Simulation summary

Zn₄SeS₃ (space group P4̄3m), Ta substitutional on Zn (Ta_{Zn}), an ordered alloy / DFT-r2SCAN / Bader charge of the Ta atom (defect charge +3) 2.11 e / Bader charge of the Ta atom (defect charge +2) 1.90 e / Bader charge of the Ta atom (defect charge +1) 1.64 e / Bader charge of the Ta atom (defect charge 0) 1.35 e / Bader charge of the Ta atom (defect charge -1) 1.41 e